Computed values

With r2SCAN, we obtain for the (11-20) surface of MgCdSe2 (R3m) (8.5 Å film) (remark: doubtful: it includes the strain energy of another functional's geometry) a surface energy γ of 0.44 J/m².

Calculations on the (101̄0) surface of wurtzite AlN (P6₃mc, #186) (13.6 Å thick layer) with PBE+rVV10L (remark: doubtful: it includes the strain energy of another functional's geometry) yield a surface energy γ of 2.35 J/m².

With PBEsol, we obtain for the (112̄0) surface of A-type La₂O₃ (9.8 Å thick layer) a surface energy γ of 1.10 J/m².

Calculations on the (100) surface of LaFeSi (P4/nmm, #129) (12.1 Å thick layer) with PBE (remark: doubtful: it includes the strain energy of another functional's geometry) yield a surface energy γ of 1.47 J/m².